DFT results

gas-phase dissociative ionization e⁻ + Sn(OH)(dmamp) → Sn(OH) + dmamp⁺ (rearranged) + 2 e⁻, dmamp: 1-dimethylamino-2-methyl-2-propoxo by r²SCAN-D4//ωB97X-D3(BJ) (remark: not checked against measurements) => 0 K thermochemical limit for the reaction 8.91 eV
gas-phase dissociative electron attachment e⁻ + NiCpH → NiCp + H⁻ by ωB97M-V//ωB97X-D3(BJ) (remark: not checked against measurements) => 0 K thermochemical limit for the reaction 1.98 eV